Computed values

Formula & Method & Remark & Dielectric constant (electronic part) & Static dielectric constant \\
\hline
Si0.61C0.05H0.34 glass (mass density 2.059 g cm⁻³) & r²SCAN+rVV10 & a learned potential made the glass; the alloy has partly unmixed & 12.4 & 13.7 \\
amorphous Si74Al26 oxide & r²SCAN+rVV10 & a learned potential made the glass; the cells have voids & 2.25 & 4.35 \\
amorphous Hf78Y22 oxynitride with 33% N & r²SCAN+rVV10 & a learned potential made the glass & 5.31 & 24.0 \\
amorphous Si77Y18Ca5 oxynitride with 43% N & r²SCAN+rVV10 & a learned potential made the glass & 3.31 & 8.79 \\
amorphous Ga39In39Zn22 oxide & r²SCAN+rVV10 & a learned potential made the glass & 4.09 & 14.0 \\
Si0.6B0.4O0.75N0.7 glass & r²SCAN+rVV10 & a learned potential made the glass & 2.90 & 5.29 \\
amorphous Al70Hf13Si9La8 oxynitride with 7% N & r²SCAN+rVV10 & a learned potential made the glass & 3.22 & 10.7 \\
Si0.84Ti0.16O2 glass & r²SCAN+rVV10 & a learned potential made the glass & 2.41 & 4.68 \\